DFT results

At the DFT (LDA) level, O substituting for F in Na2SnF6 in P-31m (1 in 36) (remark: doubtful: it includes the strain energy of another functional's geometry) shows a substitution energy of 3.92 eV.
At the hybrid DFT (HSE06) level, FePd2Zn in P4/mmm shows a calculated band gap of 0.00 eV.
At the DFT (r2SCAN) level, F₈Fe₂Hf in I4̄2m, tetragonal shows a largest spin moment on one atom of 3.562 μB.
At the DFT-PBEsol level, RhRu₄Sc₅(101) in P4/mmm, tetragonal (slab thickness = 9.3 Å) shows a density of states within about 0.2 eV of the Fermi level of 0.915 states/eV per atom.
According to optB88-vdW, the neutral S vacancy in AuCo₂S₄ in I4₁/amd, tetragonal (28-atom supercell) has a density of states within about 0.4 eV of the Fermi level of 0.480 states/eV per atom.
According to HSEsol, Mg₂Pd₃Pt in Cmmm, orthorhombic has a density of states within about 0.2 eV of the Fermi level of 0.295 states/eV per atom.
At the r2SCAN-L level, Al₅Co₂ in P6₃/mmc, hexagonal shows a density of states within about 0.4 eV of the Fermi level of 0.280 states/eV per atom.
According to hybrid DFT (HSE06), YAgSe2 in P-421m has a calculated widest gap near the Fermi level of 1.868 eV and a calculated gap between filled and empty levels of 1.868 eV.
According to DFT (r2SCAN), a two-dimensional crystal of Hf₂S₈SnV in P2/m, monoclinic (1L) has a calculated band gap of 0.33 eV.
At the DFT-PBEsol level, Co4Ni5Cu in Cm shows a mean distance from Ni to its 12 nearest neighbours of 2.458 Å.
At the PET-OMat-S (machine-learned potential) level, ZnLaSn in I4/mmm shows a shear modulus (Hill average) of 28.56 GPa, a Young's modulus (Hill average) of 73.05 GPa, a Poisson's ratio (Hill average) of 0.279, a longitudinal speed of sound in a polycrystal of 3.733 km/s, a transverse speed of sound in a polycrystal of 2.067 km/s and an elastic Debye temperature of 229.3 K.
According to DFT (r2SCAN), CsCl-type CoTi has a density of states within about 0.4 eV of the Fermi level of 0.634 states/eV per atom, a spin polarisation near the Fermi level of 64.18 % and a largest spin moment on one atom of 1.397 μB.
At the DFT-PBEsol level, CoNi₆Ru₅ in Immm, orthorhombic shows a density of states within about 0.4 eV of the Fermi level of 1.470 states/eV per atom, a spin polarisation near the Fermi level of -5.19 % and a largest spin moment on one atom of 1.389 μB.
At the hybrid DFT (HSE06) level, BaInSnZn₂(100) in P4/nmm, tetragonal (slab thickness = 4.6 Å) shows a calculated band gap of 0.00 eV.
According to PET-OMAD-S (machine-learned potential), the neutral S vacancy (site 7 of 7) in ordered NbMoS₃.₅Se₀.₅ in P3m1, trigonal (36-atom cell, chemical potentials of the pure elements) (remark: doubtful: it includes the strain energy of another functional's geometry) has a formation energy of 2.75 eV.
According to r2SCAN+SOC, ordered Hf₀.₅Ti₁.₅Ga(010) in Pmc2₁, orthorhombic (slab thickness = 8.3 Å) has a work function of 4.28 eV.
According to DFT (LDA), a Ga atom occupying a Cu lattice site in CaCu₂O₃ in Pmmn, orthorhombic (sublattice concentration 1/16) (remark: doubtful: it includes the strain energy of another functional's geometry) has a substitution energy of -2.47 eV.
At the DFT (r2SCAN) level, a neutral Sn vacancy in SrSnS2 in Pmn21 (32-atom cell, from the pure elements) shows a formation energy of 0.53 eV.
At the hybrid DFT (HSE06) level, the (10-10) surface of MgRh2 in P63/mmc (13.2 Å film) shows a density of states within about 0.2 eV of the Fermi level of 0.478 states/eV per atom.
At the DFT-PBEsol level, a Se atom occupying a Te lattice site (site 2 of 2) in RbScTe₂ in R3m, rhombohedral (sublattice concentration 1/14) shows a substitution energy of -0.60 eV.
According to TPSS, B3 AlAs(110) (slab thickness = 12.1 Å) has a calculated smallest direct gap of 1.661 eV. In the lab, bulk AlAs (F-43m) shows a smallest direct gap of 3.13 eV (Γ point).
According to DFT (r2SCAN), P substituting for As in KZnAs in P-6m2 (1 in 12) has a substitution energy of 0.06 eV.
According to DFT (r2SCAN), neutral Nb on the Mo site in MoNb₄Si₃ in C2/c, monoclinic (32-atom supercell) has a mean outward shift of the defect site's first shell of neighbours of 0.029 Å and a largest shift of a host atom of 0.042 Å.
According to rev-vdW-DF2, a Si atom occupying a C lattice site in AlC₂Zr₃ MAX phase (sublattice concentration 1/16) has a density of states within about 0.4 eV of the Fermi level of 0.320 states/eV per atom.
According to DFT-PBEsol, CoNi₂Pt₃ in Cmmm, orthorhombic has a volume of 12.9 Å³/atom.
At the DFT (r2SCAN) level, a Cs atom occupying a K lattice site in a sheet of Cl₄KOOs (sublattice concentration 1/4) (remark: doubtful) shows a net spin moment of the cell of 2.673 μB.
According to DFT (LDA), ordered Ta₀.₅Nb₀.₅W in Fm3̄m, cubic has a density of states within about 0.2 eV of the Fermi level of 0.659 states/eV per atom and a mean Fermi velocity of 7.404 10⁵ m/s.
According to rev-vdW-DF2, Ca2AlTaO6 in P21/c has a calculated band gap of 4.30 eV.
According to DFT (LDA), Ag₂Se₃Si(100) in Cmc2₁, orthorhombic (slab thickness = 12.0 Å) has a calculated smallest direct gap of 1.105 eV.
At the DFT (r2SCAN) level, Ruddlesden–Popper Cl₂Cs₂I₂Pb shows a calculated band gap of 2.83 eV. In the lab, Cl2Cs2I2Pb (I4/mmm) shows an optical gap of 3.01 eV (diffuse reflectance).
At the DFT (r2SCAN) level, a Cr atom occupying a vanadium lattice site in Ba₂S₄V in P2₁/m, monoclinic (sublattice concentration 1/4) shows a lattice constant a of 6.825 Å, a lattice constant b of 6.691 Å, a lattice constant c of 8.981 Å, a mean distance from the doped site to its 4 nearest neighbours of 2.178 Å and a change in volume per atom of -0.307 %.
According to HISS, Al₃In₂PdY₃(101̄0) in P6̄2m, hexagonal (slab thickness = 6.2 Å) has a density of states within about 0.2 eV of the Fermi level of 0.683 states/eV per atom.